At the r2SCAN + transition-state theory level, interstitial H in amorphous Ga2O3 (180-atom sample no. 5) (remark: a learned potential made the glass; the activation energy is too high, to judge by measurements) shows a log10 of the defect diffusion coefficient in cm²/s at 100 °C, with the Fermi level at the CBM and trapping at charge -1 of -19.7, a log10 of the defect diffusion coefficient in cm²/s at 200 °C, with the Fermi level at the CBM and trapping at charge -1 of -15.8, a log10 of the defect diffusion coefficient in cm²/s at 300 °C, with the Fermi level at the CBM and trapping at charge -1 of -13.3 and a log10 of the defect diffusion coefficient in cm²/s at 400 °C, with the Fermi level at the CBM and trapping at charge -1 of -11.5. At the ωB97M-V/C-PCM//B3LYP-D4 level, the splitting of the Ge-Ge bond by HF under aqueous conditions in the Ge(GeH3)F2-GeH3 cluster representing germanium (3 further explicit waters, etchant at 1 mol/L, direct path with no adduct) (remark: this method missed its lab check; ωB97M-V's barriers for Ge and SiGe are far above those from measured etch rates) shows a ΔG‡ at 25 °C (maximum rise in G from the reactants or any prior minimum) of 167.3 kJ/mol and a log10 of the Eyring rate constant per bond (s⁻¹) at 25 °C and 1 M etchant of -16.5.